Task: estimate the PBEsol on HSE06 geometries result for the Si_Zr–Ca_Zr pair in monoclinic ZrO₂ [P2₁/c, #14] (charge -1, spin 1/2, about C1 symmetry, nucleus: Zr with 7 O at 2.07 to 2.28 Å, 2.18 Å from the atom with the most spin) (remark: this charge is never the stable one).
Answer: CQ(⁹¹Zr) 11.8 MHz and integrated spin magnetization in the atom's Voronoi volume 0.001 electrons